[r²SCAN] lanthanum- and aluminum-doped Pca2_1 ZrO₂ with the two dopants on 3.12% and 3.12% of the cation sites respectively and 1.56% of the O sites vacant for charge compensation, zero stress, single Zr₃₀LaAlO₆₃ SQS, homogeneous polarization switching via the tetragonal phase (remark: the same calculation in r2SCAN+rVV10 missed its lab check; real films switch at far lower fields): intrinsic Ec from the steepest slope of the path (forward) = 8.1 MV/cm, Ec,int from the path's maximum slope, backward direction = 6.1 MV/cm